Computed values

Task: estimate the DFT (r2SCAN) result for TaVIrPt in Pmmm.
Answer: formation energy per atom -0.67 eV/atom

Q: What does DFT (r2SCAN) give for La₅Pd₂Bi in I4/mcm?
A: The average volume per atom is 30.5 Å^3/atom.

Task: estimate the DFT (r2SCAN) result for SrAuGe₃ in I4mm.
Answer: avg. Bader vol. (Sr) 19.2 Å^3, avg. Bader vol. (Au) 26.1 Å^3 and avg. Bader vol. (Ge) 21.1 Å^3

Task: estimate the DFT (r2SCAN) result for LaZnAsN in P6₃mc.
Answer: imaginary part of the interband dielectric function at 0.5 eV 38, imaginary part of the interband dielectric function at 0.75 eV 15, imaginary part of the interband dielectric function at 1 eV 9.1, imaginary part of the interband dielectric function at 1.25 eV 13, imaginary part of the interband dielectric function at 1.5 eV 11 and imaginary part of the interband dielectric function at 2 eV 2.8

Q: What does DFT (r2SCAN) give for TiVMoRh in F-43m?
A: The L* value is 85, the CIE 1976 a* coordinate is 1, the CIELAB b* is 0.00 and the CIE 1976 a,b chroma is 1.

Q: What does r²SCAN+rVV10 give for Sr2Mg2Bi3 in C2/m?
A: The electron mass 20° off the [101] direction is 0.15 m_0, the electron effective mass along the b axis is 0.20 m_0 and the me* along [10−1] is 0.36 m_0.

Task: estimate the r²SCAN+rVV10 result for La₈As₃NTe₄ in R-3m.
Answer: Te 5p orbital occupancy per atom 4.4 and EF-referenced center of mass of the occupied Te 5p partial DOS -3.43 eV

Q: What does DFT (r2SCAN) give for VFeRu₂ in Fm-3m?
A: The net magnetization is 1.03 T and the electron spin polarisation at εF is -25 %.